Computed values

We ran r²SCAN+U on CsAcW2O7 [No. 123] and found that its mean Bader basin volume V_Bader of Cs is 34.7 Å³, its mean Bader basin volume V_Bader of Ac is 19.0 Å³, its mean Bader basin volume V_Bader of W is 10.3 Å³ and its mean Bader basin volume V_Bader of O is 14.1 Å³.
We ran r2SCAN meta-GGA on AuSbAs2 [No. 160] and found that its mean Bader basin volume V_Bader of Au is 22.5 Å³, its mean Bader basin volume V_Bader of Sb is 22.7 Å³ and its mean Bader basin volume V_Bader of As is 20.4 Å³.